B2 LuHg by DFT (PBE) → ρ 12.75 g/cm3, mean nearest-neighbour distance 3.167 Å, length of lattice vector a 3.657 Å, average distance from the Hg site to its 8 nearest neighbors 3.167 Å; vs lab value: a = 3.607 Å (CsCl type, 298 K)
WSnTe4 (space group P3m1) by rev-vdW-DF2 → ρ 7.892 g/cm3, mean nearest-neighbour distance 2.883 Å, length of lattice vector a 3.755 Å, unit-cell edge length c 14.01 Å, average distance from the Te site to its 3 nearest neighbors 2.884 Å
Cd2 H6 Hg1 (space group Immm, orthorhombic) by DFT-LDA → ρ 7.187 g/cm3, mean nearest-neighbour distance 1.961 Å, length of lattice vector a 2.993 Å, b-axis lattice constant 4.761 Å, unit-cell edge length c 13.99 Å, average distance from the H site to its 10 nearest neighbors 2.496 Å
Pb1 S2 Zn1 (space group Pmmn, orthorhombic) by DFT (PBEsol) → ρ 6.723 g/cm3, mean nearest-neighbour distance 2.554 Å, length of lattice vector a 3.713 Å, b-axis lattice constant 5.706 Å, unit-cell edge length c 7.852 Å, average distance from the Zn site to its 6 nearest neighbors 2.601 Å
Os1 P4 W1 (space group Cm, monoclinic) by DFT (PBE) → ρ 9.336 g/cm3, mean nearest-neighbour distance 2.267 Å, length of lattice vector a 10.85 Å, b-axis lattice constant 3.389 Å, unit-cell edge length c 4.819 Å, lattice parameter β (conventional cell) 90.02 degrees
Hf1 Si4 V2 W1 (space group Pm, monoclinic) by DFT (PBEsol) → ρ 8.408 g/cm3, mean nearest-neighbour distance 2.495 Å, length of lattice vector a 4.843 Å, b-axis lattice constant 3.890 Å, unit-cell edge length c 6.047 Å, lattice parameter β (conventional cell) 91.43 degrees
Ag2 C1 O3 (space group C2/m, monoclinic) by DFT (PBE) → ρ 5.443 g/cm3, mean nearest-neighbour distance 1.699 Å, length of lattice vector a 9.270 Å, b-axis lattice constant 5.173 Å, unit-cell edge length c 7.370 Å, lattice parameter β (conventional cell) 107.8 degrees; vs lab value: Ag2 C1 O3 (P21/m): density 6.077 g/cm³ (given as specific gravity)
C5 Si3 Zr2 (space group R3m, rhombohedral) by DFT (PBEsol) → ρ 4.320 g/cm3, mean nearest-neighbour distance 1.966 Å, length of lattice vector a 3.247 Å, unit-cell edge length c 41.28 Å, average distance from the Zr site to its 4 nearest neighbors 2.128 Å
La1 O4 Ta1 (space group P2_1/c, monoclinic) by DFT (r2SCAN) → ρ 7.530 g/cm3, mean nearest-neighbour distance 2.033 Å, length of lattice vector a 5.837 Å, b-axis lattice constant 5.215 Å, unit-cell edge length c 5.753 Å, lattice parameter β (conventional cell) 104.8 degrees
Ag3 P1 (space group Pmm2, orthorhombic) by DFT (r2SCAN) → ρ 8.613 g/cm3, mean nearest-neighbour distance 2.801 Å, length of lattice vector a 2.895 Å, b-axis lattice constant 4.620 Å, unit-cell edge length c 5.111 Å, average distance from the P site to its 12 nearest neighbors 2.891 Å
Ca2 Ni1 O6 W1 (space group Fm-3m, cubic) by DFT (PBEsol) → ρ 6.011 g/cm3, mean nearest-neighbour distance 2.077 Å, length of lattice vector a 7.734 Å, average distance from the Ca site to its 12 nearest neighbors 2.735 Å
O3 Sr1 Zr1 (space group P4mm, tetragonal) by DFT (r2SCAN) → ρ 5.259 g/cm3, mean nearest-neighbour distance 2.182 Å, length of lattice vector a 4.137 Å, unit-cell edge length c 4.184 Å; vs lab value: O3 Sr1 Zr1 (Pnma): density 5.48 g/cm³
Al1 B1 In2 Sb4 (space group Cm, monoclinic) by DFT (r2SCAN) → ρ 5.396 g/cm3, mean nearest-neighbour distance 2.533 Å, length of lattice vector a 15.98 Å, b-axis lattice constant 4.300 Å, unit-cell edge length c 7.553 Å, lattice parameter β (conventional cell) 116.5 degrees
Ge5 S1 Te4 (space group I4/mmm, tetragonal) by DFT (PBE) → ρ 5.795 g/cm3, mean nearest-neighbour distance 2.848 Å, length of lattice vector a 4.191 Å, unit-cell edge length c 29.55 Å, average distance from the Ge site to its 6 nearest neighbors 2.964 Å
Mo6RuNi (space group Pm-3), -3% uniaxial strain along [001] by DFT (PBEsol) → ρ 10.61 g/cm3, mean nearest-neighbour distance 2.487 Å, shortest bond length from Mo to its first coordination sphere 2.363 Å, distance from Mo to its farthest first-shell neighbor 3.001 Å, mean strain normal to the load axis 0.789 %
rock-salt ZnTe by DFT (PBEsol) → ρ 7.080 g/cm3, mean nearest-neighbour distance 2.829 Å, length of lattice vector a 5.657 Å, average distance from the Zn site to its 6 nearest neighbors 2.829 Å; vs lab value: ZnTe (cubic, F-43m): density 5.72 g/cm³ (298 K)
Se1 Te1 Zn2 (space group P-6m2, hexagonal) by DFT (PBEsol) → ρ 4.866 g/cm3, mean nearest-neighbour distance 2.470 Å, length of lattice vector a 4.193 Å, unit-cell edge length c 22.68 Å, mean distance between the Zn site and its first-shell neighbors 2.552 Å
Al4 As1 Sb3 (space group P3m1, trigonal) by DFT (PBE) → ρ 3.988 g/cm3, mean nearest-neighbour distance 2.615 Å, length of lattice vector a 4.309 Å, unit-cell edge length c 14.19 Å, average distance from the Al site to its 4 nearest neighbors 2.647 Å
Si3 Ti1 V1 Zr1 (space group Amm2, orthorhombic) by DFT (PBEsol) → ρ 5.016 g/cm3, mean nearest-neighbour distance 2.608 Å, length of lattice vector a 3.626 Å, b-axis lattice constant 3.716 Å, unit-cell edge length c 13.48 Å, average distance from the V site to its 12 nearest neighbors 2.719 Å
Ba1 Ca1 Cl2 F2 (space group R3m, rhombohedral) by DFT (PBEsol) → ρ 3.377 g/cm3, mean nearest-neighbour distance 2.574 Å, length of lattice vector a 4.159 Å, unit-cell edge length c 28.19 Å, mean distance between the Cl site and its first-shell neighbors 3.155 Å
Zr2CN (space group P4/mmm), P4/mmm order with 67% unlike pairs by DFT (PBE) → ρ 6.883 g/cm3, mean nearest-neighbour distance 2.322 Å
Nb2Ti2Se5Te3 (space group Pm) by r2SCAN+D3(BJ) → ρ 6.057 g/cm3, mean nearest-neighbour distance 2.625 Å, length of lattice vector a 6.169 Å, b-axis lattice constant 3.565 Å, unit-cell edge length c 13.20 Å, lattice parameter β (conventional cell) 90.17 degrees
Ge1 Hf2 O8 Si1 (space group C2, monoclinic) by DFT (PBEsol) → ρ 3.412 g/cm3, mean nearest-neighbour distance 1.722 Å, length of lattice vector a 8.283 Å, b-axis lattice constant 8.298 Å, unit-cell edge length c 8.293 Å, lattice parameter β (conventional cell) 90.09 degrees
Ga2 N3 Sc1 (space group P3m1, trigonal) by DFT (PBE) → ρ 4.928 g/cm3, mean nearest-neighbour distance 1.991 Å, length of lattice vector a 3.295 Å, unit-cell edge length c 8.113 Å, average distance from the Sc site to its 4 nearest neighbors 2.070 Å